When chlorine at a coherent Σ3 (111)[1$\bar{1}$0] twin boundary in face-centered cubic copper (on Cu sites, solute coverage 3.01 atoms/nm²) is calculated with r²SCAN (remark: the solute's site lies off the boundary plane), the d$_{min}$(Cl-Cu) is 2.53 angstrom, the chlorine solute charge by Bader partitioning is -0.61 e and the segregation-induced normal expansion of the grain boundary, relative to the undecorated boundary is 0.17 angstrom.